DFT results

Si(100)-(2×1) with every dimer capped by one OH and one H, the OH groups aligned on one side of the row, reacted SF4 (split into F2S (with no bond to the surface) and 2 × F (on Si)), adsorbed at a surface density of 0.85 × 10¹⁴ per cm² by r²SCAN on r²SCAN+rVV10 geometries (remark: the surface is metastable, as it has a lower form; other products may be lower) -> shift of the vacuum level by the adsorbate (relative to the adsorbate-free surface) 0.29 eV
amorphous InGaZnO4 with 6.9 OH groups/nm², adsorbed product of the step O-H* + O-AlCl2* → (O)2AlCl* + HCl (earlier: AlCl3 monomer binds at O-H and loses Cl as HCl), adsorbed at a surface density of 0.86 × 10¹⁴ per cm² by r²SCAN on r²SCAN+rVV10 geometries (remark: one small patch, and a learned potential made the glass; the surface is metastable, as it has a lower form; the product may have lower forms) -> shift of the vacuum level by the adsorbate (relative to the adsorbate-free surface) 0.99 eV
β-Si3N4(0001) termination carrying 6.0 NH2 + 6.0 NH per nm², intact adsorbed SiH2(NEt2)2, adsorbed at a surface density of 0.67 × 10¹⁴ per cm² by r²SCAN on r²SCAN+rVV10 geometries -> shift of the vacuum level by the adsorbate (relative to the adsorbate-free surface) 0.03 eV
hydroxylated monoclinic ZrO2(-111), with 4.5 bridging OH per nm², intact adsorbed pyrrole, coverage 0.75 per nm² by r²SCAN on r²SCAN+rVV10 geometries -> shift of the vacuum level by the adsorbate (relative to the adsorbate-free surface) -0.03 eV
clean GaN(10-10) surface, intact adsorbed W(CO)6, adsorbed at a surface density of 1.01 × 10¹⁴ per cm² by r²SCAN on r²SCAN+rVV10 geometries (remark: at best metastable, as a reacted form is lower) -> shift of the vacuum level by the adsorbate (relative to the adsorbate-free surface) -0.29 eV
hydroxylated α-cristobalite SiO2(101) (single silanols, 4.9 OH/nm²), adsorbed product of the step O-Sc(C5H5)2* + O3 → O-Sc(C5H5)(C5H5O3)* (earlier: ScCp3 binds at O-H and loses Cp as CpH), adsorbed at a surface density of 0.61 × 10¹⁴ per cm² by r²SCAN on r²SCAN+rVV10 geometries (remark: the product may have lower forms) -> shift of the vacuum level by the adsorbate (relative to the adsorbate-free surface) -0.08 eV
amorphous HfO2 with 6.7 F atoms/nm², intact adsorbed iPrOH, adsorbed at a surface density of 0.84 × 10¹⁴ per cm² by r²SCAN on r²SCAN+rVV10 geometries (remark: one small patch, and a learned potential made the glass; the surface is metastable, as it has a lower form; a bond of the surface opens) -> shift of the vacuum level by the adsorbate (relative to the adsorbate-free surface) -0.70 eV
amorphous Al2O3 with 7.2 F atoms/nm², intact adsorbed CF2, adsorbed at a surface density of 0.90 × 10¹⁴ per cm² by r²SCAN on r²SCAN+rVV10 geometries (remark: one small patch, and a learned potential made the glass; the surface is metastable, as it has a lower form; at best metastable, as a reacted form is lower) -> shift of the vacuum level by the adsorbate (relative to the adsorbate-free surface) -0.63 eV